formula  case  method  remark  log10 of the equilibrium fractional coverage by the intact molecule, ignoring reactions (250 °C)
amorphous SiO₂ surface with an OH density of 4.1 nm⁻²  (1-ethyl-1,4-cyclohexadiene)(ethylbenzene)ruthenium adsorbed on a full inhibitor layer of (dimethylamino)trimethylsilane (bound by SiMe3(NMe2) + H* → SiC3H9* + C2H7N; 2.8 per nm²), 1.45 nm² supercell, gas pressure 10 Pa  transition-state theory on rev-vdW-DF2//r2SCAN+rVV10  not checked against measurements; crowded by its periodic images; one patch of a glass that a learned potential made; the slab has a lower form; with estimated vibrations  -10.3